formula, space group, case, functional, remark, result
ZnGaInO4, P2/m, "Se-on-O substitution, cation-ordered structure, O site coordinated by 1 Ga + 3 In, average distance 2.15 Å, total magnetic moment 1 μB for q = +3 and 0 μB for q = +2, metastable configuration for q = +2", DFT-r2SCAN, it has rearranged away from the named sites; one charge is never the lowest (negative U); an unsure charge correction; one charge would lose its carrier to a band; such values missed their lab check, "Franck–Condon energy EFC in final charge state +2, from the ground-state geometry of initial charge state +3 1.52 eV"
amorphous InGaZn4O7 with an amorphous Al2O3 overlayer, -, "O vacancy with 2 N in place of 2 O beside it (charge 0; 1.3 Å into the amorphous Al2O3 from the interface; nearest its centre are Al at 1.3 Å, N at 1.3 Å and N at 1.8 Å) in a stack", PBEsol on HSE06 geometries, atoms' shifts narrowly missed their lab check; one small model of the interface; includes a wider rearrangement of the stack; atoms move off their sites, "initial-state O 1s binding energy shift due to the defect, for a single atom 4.6 Å from the defect centre -0.34 eV"
rock-salt TiC, Fm-3m, "diffusion of C-site N via C vacancies, path: the lowest for long-range travel", DFT-r2SCAN, a rival form or path lies close; not checked against measurements, "lowest eigenvalue of the saddle-point elastic dipole tensor relative to the orientation-averaged ground state (positive for lattice expansion) 6.5 eV; ΔP2 (ΔP1 ≤ ΔP2 ≤ ΔP3), principal values of the saddle-point elastic dipole minus the orientation-averaged ground-state dipole, positive = expansive 9.5 eV; largest eigenvalue of ΔPij = Pij(saddle) − ⟨Pij(ground state)⟩ averaged over orientations (positive for lattice expansion) 24.9 eV"
S substituting for Mo at the coincidence interface of tetragonal MoSi2(110) with bcc Ta(110), -, "one solute per 1.06 nm² of interface, lattice-matched at 3:7 surface cells with a 24.7° twist, mismatch strain of 1.4% and -3.1% taken up by Ta", DFT-r2SCAN, "this method missed its lab check; an idealized interface, with no sites tried inside the Ta; the conductor would break within itself first", "solute-induced change in the work of separation per solute atom in the Rice-Wang model, solute on the Ta side after fracture (negative = embrittling) -4.91 eV; ΔW_sep (solute on the Ta fracture surface) -0.74 J/m²"